Simulation summary

Calculations on the (010) surface plane of magnesium cadmium selenide (Mg2CdSe3) in Cc with r²SCAN yield an ionisation energy of 6.44 eV.
With r2SCAN+rVV10, we obtain for α-SrCN2 a magnetic moment of 0.00 Bohr magnetons per atom.
Calculations on Ti6Ga2C in P4/mmm with r²SCAN yield a modulus of rigidity (G) of 81 GPa and an elastic modulus (E) of 204 GPa.
With r²SCAN, we obtain for GeV4Te4S4 in F-43m (remark: not an altermagnet) a current spin polarization along the optimal direction of 0.00 %, a largest altermagnetic band splitting of 0.00 eV and an average altermagnetic (AM) splitting of opposite-spin bands of 0.000 eV.
With r2SCANh, we obtain for SnGeO4 in P-421m a magnetic moment of 0.00 Bohr magnetons per atom.
Calculations on Sr3Cu2Sc2O5S2 in I4/mmm with HSE06 yield a calculated direct gap Eg^dir of 3.19 eV. In experiments on Sr3Cu2Sc2O5S2 (I4/mmm), the band gap is 3.14 eV (undoped).
Calculations on the (114) surface plane of Mn-Sn compound MnSn4 in I4/mmm with r2SCAN+rVV10 yield a surface energy per unit area of 0.76 J/m2.
Calculations on scandium aluminum telluride (ScAlTe3) in Ama2 with r2SCAN+rVV10 yield a volume per atom of 33.4 Å^3/atom.
With r²SCAN, we obtain for the (10-11) surface plane of α-Si3N4 in P31c (remark: may be polar) a surface energy per unit area of 3.01 J/m2. Experimentally, Si3N4 (phase not stated) has a mean surface energy of 1.8 J/m² (powder, clean, not oxidised).
With r2SCAN+rVV10, we obtain for the Ga-Al-Bi compound GaAlBi2 in I-42d a magnetic moment of 0.00 Bohr magnetons per atom.
With r2SCAN+rVV10, we obtain for Mg5Se4S in R-3m a crystal density of 3.96 g/cm³, an energy relative to the most stable decomposition products of 8 meV per atom and a cohesive energy of 3.81 eV atom⁻¹.
With r²SCAN, we obtain for NiRh6Ga5 in Immm a modulus of rigidity (G) of 88 GPa and an elastic modulus (E) of 232 GPa.